Simulation summary

When a neutral sulfur-on-tungsten antisite defect in WS$_{3}$ (space group P4/ncc) (calculated in a cell of 32 atoms) is calculated with DFT-PBE (remark: doubtful), the net spin magnetization integrated over the cell is 0.223 μ_B and the highest spin magnetic moment among all atomic sites is 0.076 μ_B.
We ran DFT-PBEsol on the (110) surface of Fe2PtNi (space group Pmmm) (8.5 Å film) and found that its surface formation energy is 2.24 J/m^2.
In the lab, HgSe (F-43m) shows an ionisation energy of 5.8 eV (photoelectric threshold). We ran DFT-PBEsol on the (110) zinc blende HgSe surface (13.1 Å thick layer) and found that its ionisation energy is 5.24 eV.
We ran DFT-PBEsol on a 2D form of MnAsS$_{3}$ (remark: not the ground state) and found that its density of states within about 0.4 eV of the Fermi energy is 0.529 states/eV per atom, its spin polarisation in the vicinity of the Fermi level is -72.96 % and its highest spin magnetic moment among all atomic sites is 2.119 μ_B.